Within r2SCAN+U, SmCu3Fe4O12 (space group Im-3) is found to have a rms displacement along one axis at 0 K (Sm) of 0.033 Å, a rms displacement along one axis at 0 K (Cu) of 0.036 Å, a rms displacement along one axis at 0 K (Fe) of 0.038 Å and a rms displacement along one axis at 0 K (O) of 0.053 Å.
CuCd2GaSe4 (space group No. 121) was studied in r2SCAN+rVV10, where its rms displacement along one axis at 0 K (Cu) equals 0.056 Å, its rms displacement along one axis at 0 K (Cd) equals 0.047 Å, its rms displacement along one axis at 0 K (Ga) equals 0.045 Å and its rms displacement along one axis at 0 K (Se) equals 0.044 Å.
Ca4PtO6 (space group No. 167) was studied in DFT-r2SCAN, where its rms displacement along one axis at 0 K (Ca) equals 0.047 Å, its rms displacement along one axis at 0 K (Pt) equals 0.026 Å and its rms displacement along one axis at 0 K (O) equals 0.058 Å.
Sr2ScAlO5 (space group No. 36) was studied in DFT-r2SCAN, where its rms displacement along one axis at 0 K (Sr) equals 0.039 Å, its rms displacement along one axis at 0 K (Sc) equals 0.041 Å, its rms displacement along one axis at 0 K (Al) equals 0.044 Å and its rms displacement along one axis at 0 K (O) equals 0.056 Å.
Zn2Mn2Nb2O9 (space group No. 165) was studied in r2SCAN+U, where its rms displacement along one axis at 0 K (Zn) equals 0.047 Å, its rms displacement along one axis at 0 K (Mn) equals 0.044 Å, its rms displacement along one axis at 0 K (Nb) equals 0.033 Å and its rms displacement along one axis at 0 K (O) equals 0.057 Å.
Sn7GeO16 (space group No. 71) was studied in DFT-r2SCAN, where its rms displacement along one axis at 0 K (Sn) equals 0.029 Å, its rms displacement along one axis at 0 K (Ge) equals 0.034 Å and its rms displacement along one axis at 0 K (O) equals 0.053 Å.
Eu4OBr6 (space group No. 186) was studied in r2SCAN+rVV10, where its rms displacement along one axis at 0 K (Eu) equals 0.041 Å, its rms displacement along one axis at 0 K (O) equals 0.059 Å and its rms displacement along one axis at 0 K (Br) equals 0.050 Å.
Ba6Ca2RuIr3O18 (space group No. 8) was studied in DFT-r2SCAN, where its rms displacement along one axis at 0 K (Ba) equals 0.041 Å, its rms displacement along one axis at 0 K (Ca) equals 0.042 Å, its rms displacement along one axis at 0 K (Ru) equals 0.032 Å, its rms displacement along one axis at 0 K (Ir) equals 0.027 Å and its rms displacement along one axis at 0 K (O) equals 0.063 Å.
Within DFT-r2SCAN, CuAl2Cr3S8 (space group No. 160) is found to have a rms displacement along one axis at 0 K (Cu) of 0.047 Å, a rms displacement along one axis at 0 K (Al) of 0.050 Å, a rms displacement along one axis at 0 K (Cr) of 0.041 Å and a rms displacement along one axis at 0 K (S) of 0.047 Å.
K3Pt2O4 (space group No. 63) was studied in DFT-r2SCAN, where its rms displacement along one axis at 0 K (K) equals 0.060 Å, its rms displacement along one axis at 0 K (Pt) equals 0.032 Å and its rms displacement along one axis at 0 K (O) equals 0.061 Å.
CrB (space group No. 63) was studied in DFT-r2SCAN, where its rms displacement along one axis at 0 K (Cr) equals 0.035 Å and its rms displacement along one axis at 0 K (B) equals 0.052 Å.
Within DFT-r2SCAN, Al7BN8 (space group No. 8) is found to have a rms displacement along one axis at 0 K (Al) of 0.041 Å, a rms displacement along one axis at 0 K (B) of 0.055 Å and a rms displacement along one axis at 0 K (N) of 0.047 Å.
Within DFT-r2SCAN, Fe3Co (space group No. 65) is found to have a rms displacement along one axis at 0 K (Fe) of 0.038 Å and a rms displacement along one axis at 0 K (Co) of 0.037 Å.
ScFe6Ga6 (space group Immm) was studied in DFT-r2SCAN, where its rms displacement along one axis at 0 K (Sc) equals 0.049 Å, its rms displacement along one axis at 0 K (Fe) equals 0.039 Å and its rms displacement along one axis at 0 K (Ga) equals 0.042 Å.
Within r2SCAN+U, orthorhombic Li3FeF6 is found to have a rms displacement along one axis at 0 K (Li) of 0.089 Å, a rms displacement along one axis at 0 K (Fe) of 0.042 Å and a rms displacement along one axis at 0 K (F) of 0.064 Å.
Within r2SCAN+rVV10, Ba2CrS3 (space group Pnma) is found to have a rms displacement along one axis at 0 K (Ba) of 0.040 Å, a rms displacement along one axis at 0 K (Cr) of 0.048 Å and a rms displacement along one axis at 0 K (S) of 0.056 Å.